Computed values

Calculations on an ordered monolayer of the phosphonic acid C4H11O3P (R-PO(OH)2 → RPO3H* + ½ H2, R = butyl) on uncovered β-Mo2N (001) surface (molecular coverage 3.69 nm⁻², 2 per periodic cell) with rev-vdW-DF2 (remark: this kind of calculation missed its lab check; r2SCAN+rVV10's magnetism here may be an artefact; such changes were mostly too negative; protons moved, so the layer isn't quite the equation's product) yield a WF shift vs. uncoated substrate of -1.11 eV.

Calculations on the adsorbed product of the step O-H* + AlMe2(OiPr) → O-AlMe(OiPr)* + CH4 on hydroxylated (001) surface of monoclinic ZrO2 with 7.5 bridging OH groups per nm² (surface concentration Γ = 0.93 nm⁻²) with r2SCAN on r2SCAN+rVV10 geometries (remark: the product may have lower forms) yield an adsorbate-induced VL shift vs. the surface before adsorption of -0.06 eV.

With HSE06-D3(BJ)//r2SCAN+rVV10 with a ωB97M-V cluster correction, we obtain for the etch step (*Si)GeF3 → *SiF + GeF2(g) (GeF2 leaving) on Si(111):H (1 H per top Si) (1.15 nm² surface cell) (remark: r2SCAN+rVV10 missed its lab check on desorption) a net energy change of the reaction ending in isolated products of 0.26 eV.

Calculations on gaseous AlMe2(iBu) (name: isobutyldimethylaluminium) with G0W0@ωB97X-D3(BJ)//ωB97X-D3(BJ) yield a binding energy of the occupied level numbered 1 from the HOMO, degenerate sets counted once of 9.4 eV.

With HSE06, we obtain for Ga on Hf's site next to Sc on Hf's site in HfZrO4 (space group Pc) (polar orthorhombic phase, Hf and Zr in alternate (001) planes, charge -1, spin 1/2, about C1 symmetry, nucleus: Hf with 7 O at 2.03 to 2.26 Å, 3.75 Å from the atom with the most spin) (remark: this charge is never the stable one) a site spin magnetisation (Voronoi-cell integration) of -0.001 electrons and an atomic d spin population ρd (PAW sphere) of -0.001 electrons.

With HSE06 ΔSCF on r2SCAN geometries, we obtain for an O atom (neighbours Ga at 1.86 Å (which has 4 O), Ga at 1.87 Å (4 O), In at 2.17 Å (6 O)) in indium gallium oxide (amorphous, 1 In per 5 Ga) (quenched structure 8, no defects) (remark: not checked against measurements; a learned potential made the glass) an O 1s core-level shift (CLS) from the mean O binding energy in the pristine film of -0.36 eV.

Calculations on the abstraction reaction Si(CH3)4 + Cl → Si(CH2)(CH3)3 + HCl in the gas phase with ωB97X-D3(BJ) yield a R_C–H (reacting bond in reactant 1) of 1.10 Å, a C-H Mayer BO (reacting bond, reactant 1) of 0.93 and a C Hirshfeld charge (reaction site, first reactant) of -0.24 e.

Calculations on a Cl atom (in Cl3Si; bonded to Si) of reacted SiCl4 (split into Cl3Si (on O and Ti) and Cl (on Ti)) on clean anatase TiO2(101) (surface concentration Γ = 0.86 nm⁻²) with HSE06 ΔSCF on r2SCAN+rVV10 geometries (remark: its lab check passed, but had no case like this; other products may be lower) yield a BE(Cl 2p3/2) relative to E_vac of the surface prior to adsorption (single-line experimental calibration) of 205.56 eV.

With r²SCAN, we obtain for interstitial Pt in VN (vanadium nitride) (space group P-6m2, No. 187) (remark: not checked against measurements; it pushes an atom of V off its site) a heat of solution of Pt from bulk platinum of 14.06 eV.

Calculations on the reaction Ru(Me-amd)2(CO)2* → Ru(Me-amd)(CO)2* + Me-amd* on Ru(0001) (Me-amd: N,N'-dimethylacetamidinate) with optB88-vdW//rev-vdW-DF2 (remark: this method puts whole depositions too far uphill; a ligand is bound by another atom than usual) yield a ΔE_rxn (species adsorbed separately) of -0.58 eV.

With PBEsol, we obtain for AlAs (aluminum arsenide) (space group F-43m, No. 216) (under uniaxial compression along [110], all other stress components relaxed) (remark: not checked against measurements; in r2SCAN an instability sets in before the peak) an ideal strength in compression (first peak of true stress vs. strain) of 21.3 GPa and a compressive engineering strain at peak stress of 16 %.

With PW6B95-D3(BJ)//ωB97X-D3(BJ), we obtain for the reactant complex of the gas-phase abstraction Rh(EtCp)(chd) + F → Rh(cyclo[CH2CHCHCHCHCH])(EtCp) + HF (doublet; chd: 1,3-cyclohexadiene) (remark: not checked against measurements) a H(298 K) − ΣH(free reactants, 298 K) of -239.7 kJ/mol.

With HSE06, we obtain for Cd on the Si site in 4H-SiC (space group P63mc, No. 186) (4H polytype, charge -1, spin 1/2, on the hexagonal site of Si, about C1 symmetry, nucleus: C with 4 Si at 1.88 to 1.89 Å, 2.87 Å from the atom with the most spin) a ¹³C isotropic hyperfine parameter a_iso of 13.0 MHz, a dipolar part of the ¹³C hyperfine interaction, (A∥ − A_iso)/2 of 8.49 MHz, a site spin magnetisation (Voronoi-cell integration) of 0.073 electrons, a local s-channel spin population (PAW-sphere projection) of 0.003 electrons and a p contribution to the site's PAW-sphere spin magnetisation of 0.046 electrons.

With DD-RSH-CAM, we obtain for interstitial Mo in Ga7AlAs8 (space group F-43m) (an ordered alloy) (remark: a lower state may be missing; unreliable, as a larger cell changes the relaxation energy greatly; this method missed its lab check on levels) a lattice reorganization energy λ (h⁺ capture, initial q = 0) of 0.16 eV and an avg. phonon energy (h⁺ capture at q = 0) of 24 meV.

With harmonic transition-state theory on RPBE//rev-vdW-DF2, we obtain for the reaction AlCpCl* → Al(Cp)* + Cl* on Al/Co-terminated CoAl(110) (remark: an adsorbate's ring lies on the surface, and has nearly left its metal) a log10(kf/s⁻¹) at 200 °C of -0.1, a log10(kf/s⁻¹) at 300 °C of 2.0 and a log10(kf/s⁻¹) at 400 °C of 3.6.

Calculations on a substitutional nitrogen impurity (N_O) in an amorphous oxide of In and Zn in the atomic ratio 5:1 (at the oxygen site whose three bonds to indium measured 2.05, 2.09 and 2.09 Å before defect formation) with DD-PBE0 (remark: a learned potential made the glass; not checked against measurements, and a related check on crystals missed; one site in one model; may include the glass's own relaxation; includes a lasting rearrangement of the glass) yield a trap depth Ec − Et (-/+) of 0.61 eV and a trap level Et − Ev (-/+) of 1.78 eV.